Computed values

compound, system, functional, remark, "log10 of the net rate per site in s⁻¹ at 150 °C, for this reaction in the absence of competing ones", "log10 of the net rate per site in s⁻¹ at 250 °C, for this reaction in the absence of competing ones", "log10 of the net rate per site in s⁻¹ at 350 °C, for this reaction in the absence of competing ones"
a-HfO₂ (6.7 OH/nm²), "reaction O-H* + ZrCl4 → O-ZrCl3* + HCl at a full inhibitor layer of butanethiol (bound by BuSH + OH* → C4H9S* + H2O; 3.3 per nm²), 1.19 nm² slab cell, gas phase at 10 Pa", transition-state theory on rev-vdW-DF2//r2SCAN+rVV10, "not checked against measurements; from a constrained structure, not a true saddle; one patch of a glass that a learned potential made; the separated products may be too high; with estimated vibrations", 4.0, 3.5, 2.7